Calculations on Sr2(HSO4)2(SO4) (P-1) with r2SCAN+rVV10 yield an average volume per atom of 12.1 Å³/atom.
Calculations on Ag2ZnI4 (silver zinc iodide) (I-4) with DFT-PBE yield a net magnetic moment μ of 0.00 μ_B/atom.
Calculations on the K-Mn-Bi compound KMnBi (P4/nmm) with DFT-r2SCAN yield an E_form of -0.41 eV/atom.
Calculations on Ni9H (P-3m1) with PBEsol+Gutzwiller yield a mass enhancement in the Gutzwiller approximation of 1.37, a Sommerfeld constant per mole of formula units from the Gutzwiller method of 60.3 mJ/(mol K²) and a r.m.s. on-site magnetic moment per Cartesian component at the largest-moment site (Gutzwiller method) of 1.59 Bohr magnetons.
With r2SCAN+rVV10, we obtain for the Ca-Cd-Sn compound CaCdSn (Pnma) an E_form of -0.59 eV/atom.
Calculations on the Mn-Au-Sn compound Mn6Au2Sn (Cmcm) with DFT-r2SCAN yield a maximum local magnetic moment of 4.05 Bohr magnetons, a volume magnetization μ_0M of 0.00 T, a modulus of the electron spin polarization P(E_F) of 0.0 % and an E(lowest non-FM order) − E(FM) of -240 meV per magnetic atom.
With DFT-PBE, we obtain for K2BaGeS4 (Cc) a mass per unit volume of 2.97 g/cm^3 and an E_coh per atom of 3.67 eV/atom.
With DFT-r2SCAN, we obtain for NaCaPt2P2 (sodium calcium platinum phosphide) (Pmc21) a shear modulus G of 43 GPa and a tensile modulus of 110 GPa.
Calculations on Na2ZnH4 (sodium zinc hydride) (P-421c) with DFT-r2SCAN yield an E_form of -0.22 eV/atom.
With DFT-PBE, we obtain for Ta3Co (I4/mcm) a calculated bandgap of 0.00 eV.
Calculations on CsHg4P3 (cesium mercury phosphide) (P4/mmm) with r2SCAN+rVV10 yield an E_form of 0.06 eV/atom.
Calculations on CdMn2O3 (cadmium manganese oxide) (Immm) with G0W0@HSE06 yield a minimum spin-conserving direct band gap (HSE06+G0W0) of 2.19 eV, an energy separation between spin-up and spin-down conduction band minima from one-shot GW on HSE06 of 0.00 eV, an E_g (G0W0/HSE06) of 2.01 eV and a VBM exchange splitting ΔE_ex (G₀W₀/HSE06) of 0.00 eV.